Computed values

Zr₅Al₄ (#193), (10-11) face | r²SCAN | surface energy: 1.9 J/m2
mercuric hexafluorosilicate (HgSiF₆) (#225) | HSE06 | theoretical least direct gap: 5.59 eV | theoretical band gap with spin-orbit coupling: 5.36 eV
Ti2Nb2In (I4/mmm) | r²SCAN | net moment: 0.0 μB/atom
Ba3BiFeTi3O12 (R3m) | r2SCAN+U | net moment: 0.0 μB/atom
CaY₂Se₃ (#164) | r²SCAN | volume: 25 Å³/atom
SiS2 (Ibam) | HSE06 | net moment: 0.0 μB/atom
HgGa₂Te₂ (#187) | r²SCAN | bulk modulus: 17 GPa
Ni₂Zn₂Ga (#164) | r²SCAN | shear modulus: 48 GPa | Young's modulus: 128 GPa
Li₂PdAg₂ (#166) | the RPA on formation and cohesion (on r2SCAN's orbitals) | formation energy by the RPA: -0.21 eV per atom | cohesive energy by the RPA: 2.60 eV per atom
PbBiTe2 (R-3m) | r²SCAN | energy of formation: -0.2 eV/atom
Ag₂HgSiTe₄ (#7), temperature: 600, bands: hse06, carriers: electrons, doping: 19 | derived from AMSET without the carriers' screening of phonons (r2SCAN's bands fitted to HSE06's, with spin-orbit coupling), and from the phonons' Boltzmann equation (r2SCAN) | peak figure of merit with electrons at 600 K for the lattice scaled from 300 K: 0.72
Ti7MoN8 (Fm-3m) | r²SCAN | volume: 10 Å³/atom